1. Si(111)/Sc3Si5 interface, with C segregated at the interface: r2SCAN specific interfacial energy 0.89 J m⁻²